Computed values

Crystal; Symmetry; Case; Method; Remark; Result
cubic Pd2AgTe4; No. 227; -; PBEsol+SOC; -; mean density of states in a window of roughly ±0.4 eV centred on E_F 0.578 states/eV per atom
ScCoSn4; Fmmm; -; DFT-r2SCAN; -; mean density of states in a window of roughly ±0.4 eV centred on E_F 0.485 states/eV per atom
hexagonal ScPt2Zn3; No. 191; Ta substituting for Sc, 1 out of 6; DFT-PBEsol; -; mean density of states in a window of roughly ±0.4 eV centred on E_F 0.447 states/eV per atom
tetragonal Zr2PdZn2; No. 127; neutral H interstitial, 30-atom host supercell; r2SCAN+SOC; -; mean density of states in a window of roughly ±0.4 eV centred on E_F 0.670 states/eV per atom
hexagonal Sc6ZnBi2; No. 189; -; r2SCAN+SOC; -; mean density of states in a window of roughly ±0.4 eV centred on E_F 1.157 states/eV per atom
tetragonal ScZrP2; No. 123; B substituting for P (next to 2 Sc and 4 Zr), 1 out of 16; v2-sregTM; -; mean density of states in a window of roughly ±0.4 eV centred on E_F 0.299 states/eV per atom
tetragonal Sc2ZrGa2; No. 127; Sn substituting for Ga, 1 out of 12; DFT-PBEsol; -; mean density of states in a window of roughly ±0.4 eV centred on E_F 1.088 states/eV per atom
A15 Mo3Sn; -; Ga substituting for Sn, 1 out of 8; DFT-r2SCAN; -; mean density of states in a window of roughly ±0.4 eV centred on E_F 0.540 states/eV per atom
hexagonal Ti4InN2S; No. 187; -; DFT-r2SCAN; -; mean density of states in a window of roughly ±0.4 eV centred on E_F 0.486 states/eV per atom
monoclinic Sr4Pb4SiGe3; No. 6; -; DFT-r2SCAN; -; "mean density of states in a window of roughly ±0.4 eV centred on E_F 0.501 states/eV per atom; enthalpy of mixing ΔH_mix from the Pnma end members SrPbSi and SrPbGe 0.046 meV atom⁻¹"
rock-salt GaTe; Fm-3m; -; DFT-r2SCAN; -; mean density of states in a window of roughly ±0.4 eV centred on E_F 0.371 states/eV per atom
tetragonal Rh2AgSe4; No. 141; Te substituting for Se, 1 out of 16; DFT-HSE06; -; mean density of states in a window of roughly ±0.4 eV centred on E_F 0.382 states/eV per atom
monoclinic Sc2Cu2Zn3; No. 12; Ga substituting for Zn (12-fold site), 1 out of 12; r2SCAN+rVV10; -; mean density of states in a window of roughly ±0.4 eV centred on E_F 0.564 states/eV per atom
HfZrCu6; Pmm2; -; DFT-HSE06; -; mean density of states in a window of roughly ±0.4 eV centred on E_F 0.406 states/eV per atom
cubic Ca3Ni4Si4; No. 217; -; optB86b-vdW; -; mean density of states in a window of roughly ±0.4 eV centred on E_F 0.538 states/eV per atom
orthorhombic MnCo3PtNi3; No. 25; -; DFT (LDA); -; "mean density of states in a window of roughly ±0.4 eV centred on E_F 1.518 states/eV per atom; spin polarization around the Fermi energy -16.18 %; maximum atom-resolved spin moment 2.504 μB"
tetragonal Sr2MgIn2; No. 127; Zn substituting for In, 1 out of 12; DFT-r2SCAN; doubtful; mean density of states in a window of roughly ±0.4 eV centred on E_F 0.745 states/eV per atom
ZrAl2Si; I4/mmm; Cd substituting for Al, 1 in 18; SG4; -; mean density of states in a window of roughly ±0.4 eV centred on E_F 0.357 states/eV per atom
tetragonal Mg2Rh5NiB2; No. 127; -; DFT-r2SCAN; -; "mean density of states in a window of roughly ±0.4 eV centred on E_F 0.480 states/eV per atom; spin polarization around the Fermi energy -22.31 %; maximum atom-resolved spin moment 0.983 μB"
orthorhombic Mo3Rh5; No. 38; W substituting for Mo (site 3 of 3), 1 out of 12; DFT-PBEsol; -; mean density of states in a window of roughly ±0.4 eV centred on E_F 0.779 states/eV per atom
orthorhombic TaTi2Fe3As3; No. 38; -; DFT-r2SCAN; -; "mean density of states in a window of roughly ±0.4 eV centred on E_F 0.752 states/eV per atom; enthalpy of mixing ΔH_mix from the P-62m end members TiFeAs and TaFeAs 18.09 meV atom⁻¹"
UIrGa5; P4/mmm; Si substituting for Ga (12-fold site), 1 in 20; DFT-PBEsol; -; mean density of states in a window of roughly ±0.4 eV centred on E_F 0.828 states/eV per atom
tetragonal HfFe2B2; No. 139; -; DFT-r2SCAN; -; "mean density of states in a window of roughly ±0.4 eV centred on E_F 0.366 states/eV per atom; maximum atom-resolved spin moment 1.995 μB"
trigonal Hf2TiSe3Te3; No. 156; -; r2SCAN+D3(BJ)-ATM; doubtful; mean density of states in a window of roughly ±0.4 eV centred on E_F 0.241 states/eV per atom